{"formula": "V2AlC", "sg": "P63/mmc", "case": "Ti on Al's site", "xc": "optB86b-vdW on r2SCAN geometries", "remark": "not checked against measurements", "Ti impurity formation energy, referenced to bulk Ti and bulk Al [eV]": 0.57}